First-principles data

Compound  Symmetry  Case  Method  Magnetic moment on the Ru atom [μ_B]  Defect relaxation volume [Å3]  d_min(Ru-B) [Å]  d_min(Ru-Hf) [Å]
hexagonal HfB₂  P6/mmm  added Ru atom, on a B site, having kicked out the B atom  r²SCAN  0  29.4  2.01  2.60